DFT results

SrZnGa2 [Cmcm], (010) surface, 10.6 Å film / DFT-r2SCAN (remark: doubtful) / electronic density of states near the Fermi level (within about 0.2 eV): 0.327 states/eV per atom
SrNi2Ge [P63/mmc, No. 194], Pd substituting for Ni (Pd_Ni), substituted fraction x = 1/16 / TM / electronic density of states near the Fermi level (within about 0.4 eV): 0.616 states/eV per atom
TaCoCuAl(110) slab [P4mm, No. 99], 9.9 Å thick film / DFT-HSE06 (remark: doubtful: it includes the strain energy of another functional's geometry) / surface energy γ: 2.0 J m⁻²
Hf5MnRh4(101) slab [P4/mmm, No. 123], 9.4 Å thick film / DFT (LDA) (remark: doubtful: it includes the strain energy of another functional's geometry) / surface energy γ: 2.9 J m⁻²
TcF2Cl2 [Cmmm, No. 65], neutral antisite Cl on the Tc sublattice (Cl_Tc), 30-atom supercell, referenced to the pure elements / rVV10 / energy of formation: 4.9 eV
CsK2YbP2O8 [P-3m1], neutral Yb-on-K antisite, 28-atom cell / TASK (remark: 4f levels left out; 4f moments left out) / net spin magnetisation per cell: 1 μB / highest spin moment of any atom: 0.141 μB
Sr2TlSbO6 [R-3], Al substituting for Tl, 1 in 4 / r2SCAN+rVV10 / substitution energy: -6.1 eV
NbCoAs [Pnma] / DFT-r2SCAN / cell volume per atom: 14 Å^3/atom
Pt2AgSe4 [P2/m, No. 10], Br substituting for Se (Br_Se) (next to 1 Ag and 3 Pt), substituted fraction x = 1/16 / DFT-HSE06 (remark: doubtful: it includes the strain energy of another functional's geometry) / substitution energy: 1.1 eV
KNaGe2As2(11-20) slab [P3m1, No. 156], 5.7 Å thick film / LAK / ionization potential (IP): 3.5 eV
Y3PdCu2 [P4/mmm] / DFT-r2SCAN / calculated energy gap: 0.0 eV
Ni4Au2Si7, (001) film, about 8 Å thick / DFT-HSE06 / calculated energy gap: 0.0 eV
Ti5ZnSb2(100) slab [I4/mcm, No. 140], 10.4 Å thick film / DFT (LDA) / electronic density of states near the Fermi level (within about 0.2 eV): 1.200 states/eV per atom
Sr2Ni4Ga3Sn [C222, No. 21], Pb substituting for Ga (Pb_Ga) (4-fold site), substituted fraction x = 1/9 / optB88-vdW / electronic density of states near the Fermi level (within about 0.4 eV): 0.575 states/eV per atom
Se3S5 [P1, No. 1] / PBEsol+D3(BJ) (remark: doubtful) / electron effective mass m*: 0.18 m₀
LaBi3(100) slab [I4/mmm, No. 139], 11.8 Å thick film / r2SCAN+SOC / vacuum work function: 3.6 eV